According to GGA-PBE, a neutral Zn-on-Al antisite (site 2 of 2) in ZnAl2Se4 (space group I-4) (35-atom cell, from the pure elements) has a formation enthalpy of 1.8 eV. According to r2SCAN meta-GGA, a neutral missing Ga atom (VGa) in ZrTi2Ga4 (space group I4/mmm) (28-atom supercell, referenced to the pure elements) has a formation enthalpy of 2.6 eV. According to r2SCAN+D3(BJ), a neutral missing Se atom (VSe) (next to 3 Mo) in NbMoS2Se2 (space group P3m1) (24-atom supercell, referenced to the pure elements) has a formation enthalpy of 3.4 eV. According to MACE-MPA-0 (machine-learned potential), the neutral O self-interstitial (O_i) in Hf2GeSiO8 (space group I-4m2) (48-atom supercell, referenced to the pure elements) has a formation enthalpy of 2.5 eV. At the SevenNet-l3i5 (machine-learned potential) level, a neutral missing F atom (VF) in cubic perovskite lithium barium fluoride (40-atom supercell, referenced to the pure elements) shows a formation enthalpy of 5.1 eV. At the MACE-MPA-0 (machine-learned potential) level, a neutral missing C atom (VC) (3-fold site) in ScAl3C3 (space group P6_3/mmc) (56-atom supercell, referenced to the pure elements) shows a formation enthalpy of 0.9 eV. According to PBE+D3(BJ), a neutral missing Pt atom (VPt) (next to 3 S and 3 Te) in Pt2S3Te (space group P3m1) (24-atom supercell, referenced to the pure elements) has a formation enthalpy of 2.2 eV. According to GGA-PBEsol, a neutral La-on-Y antisite (next to 12 Al, 2 La and 2 Y) in LaY3Al8 (space group P-4m2) (24-atom cell, from the pure elements) (remark: doubtful: it includes the strain energy of another functional's geometry) has a formation enthalpy of 0.1 eV. According to MACE-MPA-0 (machine-learned potential), a neutral Cu antisite on the Al site (CuAl) in Ti2CuAl (space group Pmmm) (32-atom supercell, referenced to the pure elements) has a formation enthalpy of 0.7 eV. At the PET-OMat-S+D3(BJ) (machine-learned potential) level, a neutral missing Ga atom (VGa) (site 3 of 3) in InGa3Se4 (space group P3m1) (32-atom supercell, referenced to the pure elements) shows a formation enthalpy of 2.3 eV. At the PET-OMAD-S (machine-learned potential) level, a neutral missing Si atom (VSi) in alpha-tungsten disilicide (27-atom host supercell, Si-rich regime) shows a formation enthalpy of 2.3 eV. According to DFT-LDA, a neutral Li-on-Na antisite in NaLiTaNbO6 (space group R3) (40-atom cell, from the pure elements) (remark: doubtful: it includes the strain energy of another functional's geometry) has a formation enthalpy of -0.1 eV. At the GGA-PBEsol level, a neutral missing Mg atom (Va_Mg) in MgVCrO4 (space group Imma) (28-atom supercell, referenced to the pure elements) shows a formation enthalpy of 3.5 eV. At the DFT-LDA level, a neutral H interstitial in YNi2Ge2 (space group I4/mmm) (25-atom cell, from the pure elements) (remark: doubtful: it includes the strain energy of another functional's geometry) shows a formation enthalpy of -0.3 eV. According to GGA-PBE, a neutral missing S atom (Va_S) (site 3 of 4) in VW2NbS8 (space group Pmm2) (24-atom supercell, referenced to the pure elements) (remark: doubtful: it includes the strain energy of another functional's geometry) has a formation enthalpy of 3.2 eV. At the PET-OMat-S (machine-learned potential) level, a neutral missing Cu atom (VCu) in TiNiCu (space group I4mm) (27-atom supercell, referenced to the pure elements) shows a formation enthalpy of 1.4 eV.